[ωB97M-V/SMD//B3LYP-D4] aqueous-phase scission of the aluminum–oxygen bond in AlF₂(H₂O)-OAl(OH)₂(H₂O) (a molecular model for Al₂O₃) by the OH⁻ ion, 3 additional explicit water molecules, 1 M etchant, hydrolysis (remark: this method missed its lab check; includes the metal's uptake of water; the metal may hold too few waters; forms with a further bridge, which can be much lower, were left out): electronic energy of the reactant complex relative to the separated reactants = -155.5 kJ/mol
[HSE06 on r²SCAN geometries] non-crystalline In–Ga–Zn oxide with [In]:[Ga]:[Zn] = 4:1:1, O atom (bonded to 3 In; 3.09 Å from the defect) at an O vacancy with one H 2.9 Å away (charge -1; as H on metal; the missing O was bonded to 3 In and 1 Zn; the metals nearest to the vacant site are In at 1.9 Å, In at 2.1 Å, Zn at 2.2 Å, In at 2.2 Å and In at 3.6 Å) (remark: such values missed their lab check; a learned potential made the glass; it may ionize in a larger cell; metals trap two of the electrons, and in HSE06 such forms are almost never as stable as charge +1): quadrupole coupling C_Q of ¹⁷O = 5.23 MHz
[RPBE//r²SCAN+rVV10] hydroxylated α-Al2O3(0001), with 15.3 bridging OH per nm², reaction O-H* + Al2Cl6 → O-Al2Cl5* + HCl (first ligand exchange), 1.37 nm² cell (remark: r2SCAN+rVV10 missed its lab check on barriers; a barrierless path may exist; a higher saddle may lie on the way; other bonds change too): reverse barrier (from the adsorbed products) = 0.66 eV
[DFT (r2SCAN)] substitutional B on a Si site at the C54 TiSi₂(001)/bcc Ta(110) coincidence interface, one impurity atom per 1.18 nm², supercell of 6:15 surface unit cells, 10.7° in-plane rotation, 1.6% and 0.2% strain applied to tantalum, indexed with a < b < c (remark: not checked against measurements; an idealized interface, with no sites tried inside the Ta; may depend strongly on the coverage; the conductor would break within itself first): free-surface segregation energy from a substitutional site in bulk TiSi2 (negative if bound) (solute on the Ta fracture surface) = -1.56 eV
[r²SCAN molecular dynamics] clean TiN(100) surface, one impact of a neutral 25 eV Kr atom, incidence along the surface normal, lateral distance 1.08 Å to an N at the top and 1.12 Å to a Ti 0.2 Å below the top, slab temperature 0 K, at peak projectile force (remark: one trajectory, not a mean): force on the projectile = 26.1 eV/Å, distance from the projectile to the nearest Ti atom = 1.86 Å, depth of the projectile (below the host's highest atom, negative above it) = -1.09 Å, kinetic energy of the projectile = 8.47 eV
[DFT (r2SCAN)] GeTe (germanium monotelluride) (space group R3m), polar rhombohedral structure, shear on the (0001) plane along [-12-10], other stress components relaxed: stiffness of the softest long-wavelength acoustic wave (at 5.2% shear strain) = 4.6 GPa
[DFT (r2SCAN)] polar Pca2₁ phase of Hf₀.₅Zr₀.₅O₂ with 6.25 cat.% Li and compensating vacancies on 4.69% of O sites, 0 GPa, Hf₁₅Zr₁₅Li₂O₆₁ quasirandom supercell, single configuration (remark: not checked against measurements; the polar phase is strongly distorted): lattice constant a = 5.225 Å, lattice constant b = 5.061 Å, lattice constant c = 5.104 Å
[r²SCAN on r²SCAN+rVV10 geometries] dimerized (100) surface of Si₀.₅Ge₀.₅ with (2×1) periodicity and one hydrogen atom adsorbed on each dimer atom, C atom (in CH3Zn; bonded to 3 H and Zn) of reacted ZnMe2 (split into CH3Zn (on Ge) and CH3 (on Si)), areal coverage of 0.82 per square nanometer (remark: one random arrangement of the alloy; other products may be lower; a charge-transfer final state, so the main line may lie higher): Bader charge of C (with the core hole, counting its charge) = -1.18 e, adsorbate's gain of Bader electrons with the core hole (which overstates the charge transfer) = 0.43
[LAK on r²SCAN geometries] N-substituted Si₃Ge (P-4m2, 2.08% of Ge atoms replaced, dopant density 2.5×10²⁰ cm⁻³), ordered (non-random) alloy, ordered array of neutral dopants, undoped-host r2SCAN cell, site point group Cs, SOC off (remark: not checked against measurements; another form is close in energy, and other methods may prefer it; other states lie between the host-like edges): calculated gap between the doped cell's filled and empty bands (at the sampled k-points) = 0.797 eV
[harmonic transition-state theory on RPBE//rev-vdW-DF2] elementary step Mo((CH₃)₃CN)2(N(CH₃)₂)2(ads) → Mo(CH₃C(CH₂)(CH₃)N)((CH₃)₃CN)(N(CH₃)₂)2(ads) + H(ads) on CO-precovered Mo(110) (9.1 CO nm⁻²), A = 1.75 nm² (remark: the barrier may be far too high, as the path may not begin at the reactant's lowest pose; may be too fast, as any rise to the separated fragments isn't counted): log10 of the reaction probability per collision from the gas (300 °C, if the layer doesn't block it) = -35.5
[harmonic transition-state theory on optB88-vdW//rev-vdW-DF2] Rh–CF₃C(O)CC(CF₃)O bond cleavage in Rh(CF₃C(O)CC(CF₃)O)(CO)₂*, yielding Rh(CO)₂* and CF₃C(O)CC(CF₃)O*, on Rh(211) (remark: the same calculation in rev-vdW-DF2 missed its lab check on barriers; the barrier may be too low, as DFT didn't follow the whole path): log10 of the forward rate constant in s⁻¹ (200 °C) = 4.7, log10 of the forward rate constant in s⁻¹ (300 °C) = 6.1, log10 of the forward rate constant in s⁻¹ (400 °C) = 7.2, log10 of the backward rate constant in s⁻¹ (300 °C, per site at unit coverages) = 8.1
[hybrid DFT (HSE06)] ZrO₂:(Al,V) in the polar Pca2₁ phase, on 3.12% and 3.12% of cation sites respectively, stress-free, one Zr₃₀AlVO₆₄ SQS, monodomain, 1 = long axis, 3 = polarization direction with fluorite as the nonpolar reference (remark: not checked against measurements): piezoelectric constant e33 = -1.66 C/m², piezoelectric constant e31 = -2.73 C/m², piezoelectric constant e32 = -1.92 C/m², piezoelectric constant e15 = -0.58 C/m², piezoelectric constant e24 = 0.84 C/m²
[r²SCAN+rVV10] fivefold site on the (01-12) surface of GaF₃, ligand transfer F* + SiCl4 → Cl* + SiFCl3, which hands Cl to a top Ga atom (originally bonded to 5 F; already with 2 Cl in place of as many F), cell area 2.01 nm² (remark: not checked against measurements; other bonds change too; the ligand ends on another atom): reaction energy (from the separated reactants to the separated products) = -0.83 eV, desorption energy of the gaseous product = 0.18 eV
[DFT (r2SCAN)] rutile GeO2 (P42/mnm) with Hf on 2.08% of the Ge sites (7.5×10²⁰ cm⁻³), periodic array of neutral dopants, at the undoped r2SCAN lattice (remark: not checked against measurements): mean linear lattice strain if the cell were freed = 0.237 %, lattice strain along c if the cell were freed = 0.277 %, lattice strain perpendicular to c if the cell were freed = 0.218 %, linear lattice strain per dopant density = 3.18 Å³, calculated change in the band gap from the dopants' lattice strain alone = -0.100 eV
[DFT (r2SCAN)] W(110)–monoclinic HfO₂(010)–W(110) junction with O added at an areal density of 5.6 nm⁻², W atom (bonded to 1 H at 1.90 Å, 1 O at 2.30 Å and 7 W at 2.63 to 3.12 Å; bonded to the added H; in the electrode's outer plane) at interstitial H (1.3 Å outside the electrode's outer plane) in a stack (remark: one small model of the interface): Bader charge of W (ground state) = 0.34 e
[PBEsol on HSE06 geometries] hexagonal La2O3 (space group P-3m1), Y on La's site next to Zr on La's site, charge 0, spin 1/2, about Cs symmetry (remark: this charge is never the stable one): net spin on all the La atoms = 0.41 electrons, net spin on all the O atoms = 0.43 electrons, net spin on all the Y atoms = 0.01 electrons, net spin on all the Zr atoms = 0.15 electrons